First-principles data

Crystal & Case & Method & Remark & Result \\
\hline
gaseous VH & name: vanadium monohydride & ωB97M-V//ωB97X-D3(BJ) & - & V 4s weight in the excess-electron MO of the relaxed anion 59 %; H 1s weight in the excess-electron MO of the relaxed anion 11 %; excess-electron orbital weight outside the occupied free-atom shells (relaxed anion) 26 %; rms radius of the added electron's orbital at the anion equilibrium geometry 2.8 angstrom \\
gaseous VBr & name: vanadium monobromide & ωB97M-V//ωB97X-D3(BJ) & a ground state's spin is unsure & V 4s weight in the excess-electron MO of the relaxed anion 78 %; excess-electron orbital weight outside the occupied free-atom shells (relaxed anion) 14 %; rms radius of the added electron's orbital at the anion equilibrium geometry 2.5 angstrom \\